First-principles data

With DFT (PBEsol), we obtain for Cr2Co3Sn2 (space group R3m) a volume per atom of 14 Å3/atom.
Calculations on cinnabar-type mercury selenide (space group P3221) with PET-MAD-S 1.6+D3(BJ) (machine-learned potential) yield a lowest zone-centre optic mode frequency (negative when imaginary) of 32.36 cm-1.
Calculations on indium monoxide (InO) (space group Immm) with DFT (PBEsol) yield a volume per atom of 18 Å3/atom.
With DFT (PBEsol), we obtain for In2AsP (space group Cm) an energy relative to the Cm ordering of 1.179 meV per atom.
Calculations on Nb2CuAl3 (space group R-3m) with hybrid DFT (HSE06) yield a lowest zone-centre optic mode frequency (negative when imaginary) of 135.2 cm-1.
Calculations on KLu2NbO6 (space group P21/c) with DFT (PBEsol) yield a bulk modulus of 118 GPa.
With DFT-LDA, we obtain for Rb2Cd2SbBi (space group P4mm) (keeping the Rb2Cd2AsBi lattice) an electronic DOS in a window of about ±0.2 eV centered on the Fermi energy of 0.096 states/eV per atom.
Calculations on MgTaCu4 (space group F-43m) with RPA@r2SCAN yield a formation energy per atom of 0.1 eV/atom.
Calculations on Zr2TiCrS8 (space group P-3m1) with PBEsol+SOC yield a net magnetization of 0.2 Bohr magnetons per atom.
With OFR2, we obtain for Cd3BeTe4 (space group R3m) a computed lowest direct bandgap of 1.150 eV.
Calculations on CdAl4Sb4Se (space group R3m) (+1.2% [11-20] uniaxial strain) with TASK yield a m_h* (harmonic average over directions) of 0.280 m_e.
With DFT (PBEsol), we obtain for TiIr2 (space group Fd-3m) a S-wave velocity of the polycrystalline material of 2.921 km/s and a Θ_D (elastic) of 388.9 K.
With PET-OMat-S (machine-learned potential), we obtain for Hf3ScP2 (space group P-4m2) a G_VRH of 70.69 GPa, a Young's modulus (Voigt–Reuss–Hill average) of 180.4 GPa, a C11 of 196.4 GPa, a C12 of 104.5 GPa, a C13 of 84.26 GPa and a C33 of 278.5 GPa.
Calculations on Mn5Fe2Co3 (space group P4/mmm) with PET-OMat-S (machine-learned potential) yield a G_VRH of 95.75 GPa, a Young's modulus (Voigt–Reuss–Hill average) of 243.1 GPa, a C11 of 266.2 GPa, a C12 of 133.7 GPa, a C13 of 130.5 GPa and a C33 of 258.9 GPa.
Calculations on TaNb5Mo6 (space group Immm) (+3% equibiaxial strain in (100)) with DFT (PBEsol) yield a volume per atom of 17 Å3/atom.
Calculations on LaLuSe3 (space group Pnma) with DFT (PBEsol) yield a volume per atom of 26 Å3/atom.